DFT results

Compound	Symmetry	Method	Remark	Result
tetragonal Ga1 Mg1 Ni1	I4mm	GGA-PBEsol	-	elastic constant C13 64.49 GPa; elastic constant C33 105.2 GPa; elastic constant C44 75.59 GPa; Poisson's ratio (Hill average) 0.277; longitudinal speed of sound in a polycrystal 5.032 km/s; transverse speed of sound in a polycrystal 2.796 km/s
RbTlBa2Cl6	R3	r2SCAN meta-GGA	-	elastic constant C13 14.18 GPa; elastic constant C33 16.00 GPa; elastic constant C44 5.91 GPa; Poisson's ratio (Hill average) 0.373; longitudinal speed of sound in a polycrystal 2.658 km/s; transverse speed of sound in a polycrystal 1.196 km/s
tetragonal O5 Sb1 V1	P4/nmm	rVV10	doubtful: it relaxed to a cell whose proportions differ from the given one's by over 8%	elastic constant C13 46.67 GPa; elastic constant C33 57.50 GPa; elastic constant C44 35.58 GPa; Poisson's ratio (Hill average) 0.287
trigonal K1 Na1 P2 Zn2	P-3m1	GGA-PBEsol	-	elastic constant C13 13.49 GPa; elastic constant C33 44.62 GPa; elastic constant C44 18.63 GPa; Poisson's ratio (Hill average) 0.218; longitudinal speed of sound in a polycrystal 5.058 km/s; transverse speed of sound in a polycrystal 3.038 km/s
trigonal As2 Sr3	P-3m1	r2SCAN meta-GGA	doubtful: it relaxed to a cell whose proportions differ from the given one's by over 8%	elastic constant C13 30.45 GPa; elastic constant C33 21.24 GPa; elastic constant C44 30.10 GPa; Poisson's ratio (Hill average) 0.293; longitudinal speed of sound in a polycrystal 3.141 km/s; transverse speed of sound in a polycrystal 1.700 km/s
BeZnSn2N4	I-4	GGA-PBEsol	-	elastic constant C13 124.4 GPa; elastic constant C33 235.3 GPa; elastic constant C44 113.6 GPa; Poisson's ratio (Hill average) 0.283; longitudinal speed of sound in a polycrystal 6.444 km/s; transverse speed of sound in a polycrystal 3.542 km/s
tetragonal Co1 Ni1 O2 Te2	P4mm	GGA-PBEsol	-	elastic constant C13 69.00 GPa; elastic constant C33 117.4 GPa; elastic constant C44 5.01 GPa; largest spin moment on one atom 0.493 μB; Poisson's ratio (Hill average) 0.403
tetragonal Al1 Ga2 N4 Sc1	P-42m	GGA-PBEsol	-	elastic constant C13 146.2 GPa; elastic constant C33 230.2 GPa; elastic constant C44 104.9 GPa; Poisson's ratio (Hill average) 0.316; longitudinal speed of sound in a polycrystal 7.666 km/s; transverse speed of sound in a polycrystal 3.975 km/s
hexagonal Ag1 Al2 Au1 O4	P-6m2	PBEsol+D3	-	elastic constant C13 81.16 GPa; elastic constant C33 519.1 GPa; elastic constant C44 4.90 GPa; Poisson's ratio (Hill average) 0.377
tetragonal Al2 Cu1 Ti1	P4/mmm	GGA-PBEsol	-	elastic constant C13 89.66 GPa; elastic constant C33 191.1 GPa; elastic constant C44 103.2 GPa; Drude plasma energy (mean over directions) 4.534 eV; Drude plasma energy (in the basal plane) 4.223 eV; Drude plasma energy (along c) 5.101 eV
Sc2O2S	P-3m1	GGA-PBEsol	-	elastic constant C13 97.27 GPa; elastic constant C33 246.3 GPa; elastic constant C44 95.56 GPa; Poisson's ratio (Hill average) 0.275; longitudinal speed of sound in a polycrystal 8.093 km/s; transverse speed of sound in a polycrystal 4.506 km/s
tetragonal Be2 Cd1 Hg1 Se4	I-4	GGA-PBEsol	-	elastic constant C13 50.82 GPa; elastic constant C33 80.42 GPa; elastic constant C44 37.30 GPa; Poisson's ratio (Hill average) 0.304; longitudinal speed of sound in a polycrystal 4.076 km/s; transverse speed of sound in a polycrystal 2.162 km/s